MACE-MPA-0 (machine-learned potential) run on Hg1 Te4 Zn3 [Cm, monoclinic] finished: enthalpy of formation = -0.41 eV atom⁻¹
MACE-MPA-0 (machine-learned potential) run on Mo3 Sb2 [R-3m, rhombohedral] finished: enthalpy of formation = 0.16 eV atom⁻¹
r2SCAN+rVV10 run on S3 Se1 Sn6 Te2 [C2/m, monoclinic] (remark: doubtful: it includes the strain energy of another functional's geometry) finished: enthalpy of formation = -0.40 eV atom⁻¹
DFT-r2SCAN run on cubic NaWO3 finished: enthalpy of formation = -2.28 eV atom⁻¹
DFT-PBEsol run on LaY3O6 [P3m1] finished: enthalpy of formation = -3.55 eV atom⁻¹
SCAN run on Ge4 Hf1 Nb1 [F222, orthorhombic] (remark: doubtful: it includes the strain energy of another functional's geometry) finished: enthalpy of formation = -0.43 eV atom⁻¹
MACE-MPA-0 (machine-learned potential) run on Cd1 Mg2 S5 Zn2 [Imm2, orthorhombic] finished: enthalpy of formation = -1.01 eV atom⁻¹
PET-OMat-S (machine-learned potential) run on Bi1 Br1 Ca2 [P-6m2, hexagonal] finished: enthalpy of formation = -1.23 eV atom⁻¹
DFT-PBE run on ScZn2 [I41/amd] finished: enthalpy of formation = -0.24 eV atom⁻¹
DFT (LDA) run on In2 S1 Te1 [Fmmm, orthorhombic] (remark: doubtful: it includes the strain energy of another functional's geometry) finished: enthalpy of formation = -0.31 eV atom⁻¹
DFT-PBEsol run on PtCo3Ti2Si2 [Pm] finished: enthalpy of formation = -0.53 eV atom⁻¹
MACE-MPA-0 (machine-learned potential) run on AlGaB2As4 [P-42m] finished: enthalpy of formation = -0.01 eV atom⁻¹
DFT-PBE run on Ge1 Hf1 Se8 Si1 Zr1 [I-4, tetragonal] finished: enthalpy of formation = -0.63 eV atom⁻¹
DFT-PBEsol run on hP12-tungsten diboride [P6_3/mmc, hexagonal] finished: enthalpy of formation = -0.38 eV atom⁻¹
rSCAN run on Ir1 Mo1 [Pm-3m, cubic] finished: enthalpy of formation = 0.34 eV atom⁻¹
DFT-PBE run on V5Ga2As [Pbam] finished: enthalpy of formation = -0.21 eV atom⁻¹
revTPSS run on Ag1 Au4 In1 [P-6m2, hexagonal] (remark: doubtful: it includes the strain energy of another functional's geometry) finished: enthalpy of formation = -0.06 eV atom⁻¹
DFT-PBE run on Al1 Ga5 N5 Sb1 [P3m1, trigonal] (remark: doubtful: it includes the strain energy of another functional's geometry) finished: enthalpy of formation = -0.45 eV atom⁻¹
DFT-PBEsol run on Cd1 S2 Zn1 [P-6m2, hexagonal] finished: enthalpy of formation = -0.52 eV atom⁻¹
DFT-r2SCAN run on zinc metasilicate (ZnSiO3) [R32, rhombohedral] finished: enthalpy of formation = -2.29 eV atom⁻¹; vs observed: ZnSiO3 (phase not stated): formation enthalpy = -1260 kJ/mol (298 K)
PET-OMAD-S+D3(BJ) (machine-learned potential) run on As2 Ga7 P4 Sb1 [R3m, rhombohedral] finished: enthalpy of formation = -0.27 eV atom⁻¹
DFT-PBEsol run on CdSnSi2O6 [C2/c] finished: enthalpy of formation = -2.19 eV atom⁻¹
PBE+U run on Ba2NiOsO6 [P-3m1] finished: enthalpy of formation = -2.23 eV atom⁻¹
DFT (LDA) run on In2 P1 Sb1 [P3m1, trigonal] finished: enthalpy of formation = -0.09 eV atom⁻¹
MACE-MPA-0+D3(BJ) (machine-learned potential) run on In2 Lu1 O6 Y1 [I-42m, tetragonal] finished: enthalpy of formation = -2.46 eV atom⁻¹
MACE-MPA-0 (machine-learned potential) run on Co1 Mo6 Se8 [R-3, rhombohedral] finished: enthalpy of formation = -0.38 eV atom⁻¹
rev-vdW-DF2 run on O2 Pb1 Sn1 [Pmn2_1, orthorhombic] finished: enthalpy of formation = -1.29 eV atom⁻¹
DFT-PBE run on anatase HfO2 [I41/amd] finished: enthalpy of formation = -3.62 eV atom⁻¹; vs observed: HfO2 (phase not stated): formation enthalpy = -1094 kJ/mol
DFT-PBEsol run on Al1 B1 Ga1 Sb3 [P3m1, trigonal] finished: enthalpy of formation = 0.21 eV atom⁻¹
DFT-PBE run on Ge1 N8 Pb1 Si4 [Pm, monoclinic] (remark: doubtful: it includes the strain energy of another functional's geometry) finished: enthalpy of formation = -0.38 eV atom⁻¹
DFT (LDA) run on Se1 Ta1 Te3 Ti1 [P3m1, trigonal] (remark: doubtful: it includes the strain energy of another functional's geometry) finished: enthalpy of formation = -0.56 eV atom⁻¹
DFT-r2SCAN run on Ag1 As2 [I4/mcm, tetragonal] (remark: doubtful: it includes the strain energy of another functional's geometry) finished: enthalpy of formation = 0.33 eV atom⁻¹